Calculated properties

[DFT-HSE06] InAl4AsSb3P in Cm: V/N = 27.1 Å³ per atom
[DFT-r2SCAN] HfNiGe2 in P2_1/m: V/N = 15.7 Å³ per atom
[DFT-PBEsol] Rb2As2SSe3 in P1, neutral S interstitial, 32-atom cell, from the pure elements: formation enthalpy = 0.24 eV
[DFT-r2SCAN] ZrTi3Se8, 2D sheet: a-axis lattice constant = 7.257 Å, thickness excluding van der Waals radii = 3.080 Å